DFT results

When CsAsTeO$_6$ (space group P312, no. 149) is calculated with r2SCAN, the ε$_{elec}$ from r2SCAN is 2.94. When BeP$_2$ (space group I4$_1$/a, no. 88) is calculated with r2SCAN, the ε$_{elec}$ from r2SCAN is 9.16.